{"formula": "film of P3121 BiPO4(10-10) on F-43m ThNiSn(110)", "xc": "r²SCAN+rVV10", "shortest interfacial contact distance [Å]": 2.30}
{"formula": "film of Pnma NiSi(001) on Pm-3m Ca3BiN(110)", "xc": "r²SCAN+rVV10", "shortest interfacial contact distance [Å]": 1.77, "interfacial dipole [eV]": 3.15}
{"formula": "film of Imm2 Cu2SnTe3(010) on P2/c YTaO4(010)", "xc": "r²SCAN+rVV10", "shortest interfacial contact distance [Å]": 2.77, "interfacial dipole [eV]": -0.0142}
{"formula": "film of C2/m NbAs2(10-1) on P63mc CdSe(10-10)", "xc": "r²SCAN+rVV10", "shortest interfacial contact distance [Å]": 2.60, "interfacial dipole [eV]": 0.286}
{"formula": "Fm-3m HfN(100) on F-43m GaP(110)", "xc": "r²SCAN+rVV10", "shortest interfacial contact distance [Å]": 2.55, "interfacial dipole [eV]": -2.85}
{"formula": "Cmcm BaPd(010) on F-43m NbFeSb(110)", "xc": "r²SCAN+rVV10", "shortest interfacial contact distance [Å]": 2.67, "interfacial dipole [eV]": -2.06}
{"formula": "film of Fm-3m Rh(111) on Pnma AlO2H(100)", "xc": "r²SCAN+rVV10", "shortest interfacial contact distance [Å]": 2.35, "interfacial dipole [eV]": 1.49}
{"formula": "film of Fd-3m LaMg2(110) on R-3m RbTbS2(10-14)", "xc": "r²SCAN+rVV10", "shortest interfacial contact distance [Å]": 2.45, "interfacial dipole [eV]": 1.22}